{"compound": "amorphous SiO₂ with 4.1 OH per 100 Å² of surface", "system": "reaction MeSO3H → O3SMe* + H* (by O-H scission, opening one of the surface's Si-O bonds; MeSO3H = methanesulfonic acid), 1.45 nm² cell", "method": "HSE06-D3(BJ)//r²SCAN+rVV10", "remark": "r2SCAN+rVV10 missed its lab check on barriers; a lower path may exist; one patch of a glass that a learned potential made; the slab has a lower form", "activation barrier relative to the adsorbed state [eV]": 1.33, "energy of the transition state with respect to the separated reactants [eV]": 0.01}